DFT results

ordered Hg0.5Zn0.5Te (I-42d) by an optimally tuned hybrid (PBE-based) -> tuned short-range exact-exchange mixing parameter 29.7 %, second central moment of the Wannier function used in the tuning procedure 4.64 Å²